{"formula": "orthorhombic CuUKS₃", "sg": "Cmcm, no. 63", "xc": "PBEsol+SOC", "DOS within ~0.4 eV of EF [states/eV per atom]": 0.878, "maximum spin magnetic moment on a single atom [μB]": 1.622, "highest atom-resolved orbital moment mL in absolute value [μB]": 2.163}
{"formula": "tetragonal ZrCuP₂", "sg": "P4/nmm, no. 129", "xc": "DFT-HSE06", "DOS within ~0.2 eV of EF [states/eV per atom]": 0.262}
{"formula": "SnZrO3", "sg": "Amm2", "xc": "vdW-DF", "volume per atom [A^3/atom]": 15.5}
{"formula": "orthorhombic SnCdZn₅O₈", "sg": "Immm, no. 71", "xc": "DFT-r2SCAN", "median optical transition energy [eV]": 8.210}
{"formula": "tetragonal Sn₆CoLa", "sg": "P4/mmm, no. 123", "case": "at 0.5 GPa", "xc": "DFT-PBEsol", "DOS within ~0.2 eV of EF [states/eV per atom]": 0.800}
{"formula": "tetragonal RuV₂", "sg": "I4/mmm, no. 139", "xc": "DFT-HSE06", "incompressibility [GPa]": 271}
{"formula": "orthorhombic Pb₂AuPt", "sg": "Pmma, no. 51", "xc": "DFT-r2SCAN", "density ρ [g/cm3]": 14.19, "average nearest-neighbour interatomic distance [Å]": 2.833, "cell length a [Å]": 5.773, "minimum nearest-neighbour distance for Au [Å]": 2.854}
{"formula": "zinc indate (ZnIn₂O₄)", "case": "free-standing 2D crystal", "xc": "HSE06+D3(BJ)", "remark": "doubtful: this k-mesh is coarse for a metal", "work function [eV]": 6.95}
{"formula": "α-arsenic tritelluride", "sg": "C2/m, no. 12", "case": "+1.5% shear strain between [001] and [010]", "experiment": "unstrained As2Te3 (monoclinic, C2/m): band gap 1.0 eV (0 K)", "xc": "HSE06+D3(BJ)", "calculated bandgap [eV]": 0.75}
{"formula": "Ti3GaN2", "sg": "P63/mmc", "case": "at 10 GPa", "xc": "DFT-HSE06", "DOS within ~0.4 eV of EF [states/eV per atom]": 0.367}
{"formula": "B2 NiMn", "sg": "Pm-3m", "case": "-0.5% biaxial strain in the (001) plane", "xc": "OFR2", "DOS within ~0.2 eV of EF [states/eV per atom]": 0.691, "Fermi velocity averaged over the Fermi surface [10⁵ m/s]": 3.424, "spin polarisation near the Fermi level [%]": -55.75, "maximum spin magnetic moment on a single atom [μB]": 3.623, "E_strained − E_unstrained [meV/atom]": -1.766, "⟨σ∥⟩ (tension positive) [GPa]": 1.486}
{"formula": "monoclinic HgPb₃Te₄", "sg": "C2/c, no. 15", "case": "P1 order with 42% unlike pairs", "xc": "DFT-r2SCAN", "harmonic mean of the directional hole effective masses [mₑ]": 0.272, "energy relative to the C2/m ordering [meV/atom]": 0.665}